First-principles data

Q: What does SevenNet-l3i5 (machine-learned potential) give for Al4P3As [R3m] (remark: without LO-TO splitting)?
A: The maximum zone-center phonon frequency (no LO-TO splitting) is 423 cm⁻¹.

Task: estimate the PBEsol result for the (001) surface plane of orthorhombic ditungsten carbide (thickness t = 7.8 Å).
Answer: surface energy σ 3.75 J m⁻²